DFT results

r2SCAN meta-GGA gives TiW [Fd-3m] an orientation-averaged linear CTE (1000 K) of 4.4 10⁻⁶/K and an orientation-averaged linear CTE (1300 K) of 4.3 10⁻⁶/K.